1. Rh6CoFe7 (R-3, no. 148): DFT (r2SCAN) formation energy from the elements -0.22 eV per atom
2. TlSe-type GaInTe2: r2SCAN+rVV10 formation energy from the elements -0.35 eV per atom
3. Re4TaC5 (Amm2, no. 38): DFT (r2SCAN) formation energy from the elements -0.02 eV per atom
4. Cr4Si (R-3m, no. 166): DFT (r2SCAN) formation energy from the elements -0.09 eV per atom
5. HfInAuO5 (P212121, no. 19): DFT (r2SCAN) formation energy from the elements -2.02 eV per atom
6. Ti3Mg2O8 (R-3m, no. 166): hybrid DFT (HSE06) formation energy from the elements -3.00 eV per atom
7. SrB6O10 (P21, no. 4): hybrid DFT (HSE06) formation energy from the elements -2.59 eV per atom
8. MnNaK2H6 (P-3m1, no. 164): DFT (r2SCAN) formation energy from the elements -0.22 eV per atom